formula; space group; system; theory; remark; result; expt.
trigonal Ca2CdP2 (calcium cadmium phosphide); P3m1, trigonal; -; GGA-PBEsol; doubtful: two programs disagree under PBEsol; lattice thermal conductivity across the c axis at 300 K 2.354 W/(m K); -
trigonal HfSnSe4 (hafnium tin selenide); P-3m1, trigonal; 1/1 SL; rVV10; -; lattice thermal conductivity across the c axis at 300 K 6.862 W/(m K); -
ZnCd3Te4; I-42m; -; GGA-PBEsol; doubtful; lattice thermal conductivity across the c axis at 300 K 5.076 W/(m K); -
rhombohedral In3GaAs3Bi; R3m, rhombohedral; -; r²SCAN; "doubtful; metallic, and in good metals electrons carry most of the heat; the lattice part leaves out scattering by electrons, so may be too high"; lattice thermal conductivity across the c axis at 300 K 12.75 W/(m K); -
trigonal ordered CdS0.75Te0.25; P3m1, trigonal; -; GGA-PBEsol; doubtful; lattice thermal conductivity across the c axis at 300 K 4.210 W/(m K); -
tetragonal AgCuGa2Se4 (silver copper gallium selenide); I-42m, tetragonal; -; GGA-PBEsol; doubtful; lattice thermal conductivity across the c axis at 300 K 3.166 W/(m K); -
rhombohedral ordered Sc0.4Ga0.2Al0.4N; R-3m, rhombohedral; -; r²SCAN; doubtful; lattice thermal conductivity across the c axis at 300 K 10.95 W/(m K); -
hexagonal KZnSb (potassium zinc antimonide); P6_3/mmc, hexagonal; -; r²SCAN; doubtful; lattice thermal conductivity across the c axis at 300 K 4.680 W/(m K); -
rhombohedral ordered Cd0.4Hg0.2Zn0.4S; R3m, rhombohedral; -; r²SCAN; doubtful; "lattice thermal conductivity across the c axis at 300 K 2.853 W/(m K); lattice thermal conductivity along the c axis at 300 K 0.873 W/(m K); mean lattice thermal conductivity at 300 K with a single isotope of each element 2.241 W/(m K)"; -
tetragonal ordered CdSe0.5S0.5; P-4m2, tetragonal; 3/3 SL; GGA-PBEsol; -; lattice thermal conductivity across the c axis at 300 K 7.325 W/(m K); -
tetragonal AgZn2AlS4 (silver zinc aluminum sulfide); I-42m, tetragonal; -; GGA-PBEsol; doubtful; lattice thermal conductivity across the c axis at 300 K 5.382 W/(m K); -
rhombohedral magnesium carbodiimide (MgCN2); R-3m, rhombohedral; +1% axial strain in the [0001] direction; r²SCAN; doubtful: two programs disagree under PBEsol; "lattice thermal conductivity across the c axis at 300 K 25.05 W/(m K); mean lattice thermal conductivity at 300 K with a single isotope of each element 28.22 W/(m K)"; -
rhombohedral Ga3PO7; R3m, rhombohedral; -; r²SCAN; doubtful; "lattice thermal conductivity across the c axis at 300 K 7.736 W/(m K); lattice thermal conductivity along the c axis at 300 K 7.138 W/(m K); mean lattice thermal conductivity at 300 K with a single isotope of each element 7.568 W/(m K)"; -
tetragonal BeAg2SnSe4 (beryllium silver tin selenide); I-4, tetragonal; -; GGA-PBEsol; doubtful; lattice thermal conductivity across the c axis at 300 K 1.266 W/(m K); -
rhombohedral CaPbTe2 (calcium lead telluride); R-3m, rhombohedral; -; r²SCAN; doubtful; lattice thermal conductivity across the c axis at 300 K 1.444 W/(m K); -
wurtzite cadmium(II) selenide; P6_3mc, hexagonal; -; r²SCAN; doubtful; lattice thermal conductivity across the c axis at 300 K 8.018 W/(m K); thermal conductivity = 6.2 W/(m K) (hexagonal, point group 6mm, single crystal, in the basal plane, 293 K)